Q: What does r2SCAN+SOC give for CsRbCa2As2 [No. 99]?
A: The E_f is -1.1 eV atom⁻¹.